DFT results

SrAsH in P2_1/m by GGA-PBEsol => lowest optical phonon at the zone centre (negative if imaginary) 60.27 cm⁻¹
ordered Cd0.25Hg0.75Se0.5Te0.5 in R3m by GGA-PBEsol => lowest optical phonon at the zone centre (negative if imaginary) 18.22 cm⁻¹
ordered Rb0.5K0.5CdAs in P-3m1 by MACE-MPA-0 (machine-learned potential) => lowest optical phonon at the zone centre (negative if imaginary) 35.92 cm⁻¹
In4SbSe3 in I4/mmm by PET-MAD-S 1.6 (machine-learned potential) => lowest optical phonon at the zone centre (negative if imaginary) 34.55 cm⁻¹
ZrNiAuAl in P-3m1 by SevenNet-0 (machine-learned potential) => lowest optical phonon at the zone centre (negative if imaginary) 65.52 cm⁻¹
CoAuSn6 in R-3 by GGA-PBEsol => lowest optical phonon at the zone centre (negative if imaginary) 30.89 cm⁻¹
ordered W0.75Mo0.25C in Imm2 by PET-OMat-S (machine-learned potential) => lowest optical phonon at the zone centre (negative if imaginary) 170.3 cm⁻¹
Pt2NiAg in P4/mmm by GGA-PBEsol => lowest optical phonon at the zone centre (negative if imaginary) 78.84 cm⁻¹
CaLaPTe in R3m by SevenNet-0 (machine-learned potential) => lowest optical phonon at the zone centre (negative if imaginary) 82.12 cm⁻¹
TaRuSi in Pnma by PET-MAD-S 1.6 (machine-learned potential) => lowest optical phonon at the zone centre (negative if imaginary) 82.68 cm⁻¹
Fe8Pt in I4/mmm by GGA-PBEsol => lowest optical phonon at the zone centre (negative if imaginary) 100.4 cm⁻¹
Ti2NbSb in P4/mmm by GGA-PBEsol => lowest optical phonon at the zone centre (negative if imaginary) 141.7 cm⁻¹
Y7Pd2Se2 in Imm2 by MACE-MPA-0 (machine-learned potential) => lowest optical phonon at the zone centre (negative if imaginary) 59.39 cm⁻¹
ordered Hf0.25Zr0.25Ti0.5N in P4mm by PET-MAD-S 1.6 (machine-learned potential) => lowest optical phonon at the zone centre (negative if imaginary) 109.1 cm⁻¹
CuAl8 in I4/mmm by PET-OMAD-S (machine-learned potential) => lowest optical phonon at the zone centre (negative if imaginary) 79.95 cm⁻¹
Sr2Ni2As2N in C2/m by PET-OMat-S (machine-learned potential) => lowest optical phonon at the zone centre (negative if imaginary) 86.84 cm⁻¹
ordered In0.8Ga0.2Te0.6Se0.4 in R-3m by GGA-PBEsol => lowest optical phonon at the zone centre (negative if imaginary) 35.45 cm⁻¹
Pd8In in I4/mmm by GGA-PBEsol => lowest optical phonon at the zone centre (negative if imaginary) 119.7 cm⁻¹
Ni2AgCuIn8 in P422 by MACE-MPA-0 (machine-learned potential) => lowest optical phonon at the zone centre (negative if imaginary) 48.66 cm⁻¹
Sr2AgZn in Amm2 by GGA-PBEsol => lowest optical phonon at the zone centre (negative if imaginary) 84.27 cm⁻¹
Ba2Rh in P-3m1 by GGA-PBEsol => lowest optical phonon at the zone centre (negative if imaginary) 10.96 cm⁻¹
CaY2Zn2 in P4/mbm by PET-OMAD-S (machine-learned potential) => lowest optical phonon at the zone centre (negative if imaginary) 62.50 cm⁻¹
YCuS2 in P3m1 by GGA-PBEsol => lowest optical phonon at the zone centre (negative if imaginary) 95.37 cm⁻¹, mean electronic relative permittivity 9.021, long-wavelength refractive index (mean over directions) 3.003
V2MoFe in Fm-3m by PET-OMat-S (machine-learned potential) => lowest optical phonon at the zone centre (negative if imaginary) 223.6 cm⁻¹
Ta3WC3 in R3m by MACE-MPA-0 (machine-learned potential) => lowest optical phonon at the zone centre (negative if imaginary) 53.59 cm⁻¹
KCdSbCl6 in P312 by GGA-PBEsol => lowest optical phonon at the zone centre (negative if imaginary) 29.76 cm⁻¹
Ge3Te4 in R-3m by DFT-LDA => lowest optical phonon at the zone centre (negative if imaginary) 29.82 cm⁻¹
CsCaMnCl6 in C2 by GGA-PBEsol => lowest optical phonon at the zone centre (negative if imaginary) 29.65 cm⁻¹
Hf2PtAu in P21/m by GGA-PBEsol => lowest optical phonon at the zone centre (negative if imaginary) 50.17 cm⁻¹
MnFe2Ge in F-43m by PET-OMat-S (machine-learned potential) => lowest optical phonon at the zone centre (negative if imaginary) 188.6 cm⁻¹
Au2GeSb in R-3m by SevenNet-0 (machine-learned potential) (remark: doubtful: it relaxed to a cell whose proportions differ from the given one's by over 8%) => lowest optical phonon at the zone centre (negative if imaginary) 64.32 cm⁻¹
Sc3Zn2Ga in P-3m1 by GGA-PBEsol => lowest optical phonon at the zone centre (negative if imaginary) 100.9 cm⁻¹